Calculated properties

transition-state theory on r²SCAN+rVV10 predicts that the reaction O-VO(OiPr)2* + H2O → O-VO(OH)(OiPr)* + iPrOH (co-reactant's ligand exchange; following O-H* + VO(OiPr)3 → O-VO(OiPr)2* + iPrOH; the grafted V is bonded to one O of the surface) on α-cristobalite SiO2(101) with 4.9 single silanols per nm² (1.63 nm² cell) (remark: this method missed its lab check on barriers; the products lie above the transition state; the reference surface relaxed to a lower form) has a log10 of the rate in s⁻¹ per unoccupied site for gas-phase reactant at 1 Torr crossing the barrier at 100 °C of 1.7, a log10 of the rate in s⁻¹ per unoccupied site for gas-phase reactant at 1 Torr crossing the barrier at 200 °C of 1.5, a log10 of the rate in s⁻¹ per unoccupied site for gas-phase reactant at 1 Torr crossing the barrier at 300 °C of 1.3, a log10 of the rate in s⁻¹ per unoccupied site for gas-phase reactant at 1 Torr crossing the barrier at 400 °C of 1.2, a log k (base 10, s⁻¹) referenced to the adsorbed state, T = 100 °C of 4.3 and a log k (base 10, s⁻¹) referenced to the adsorbed state, T = 200 °C of 5.7.